DFT results

antiperovskite AlCTi$_{3}$ by LDA -> electronic DOS in a window of about ±0.2 eV centered on the Fermi energy 0.560 states/eV per atom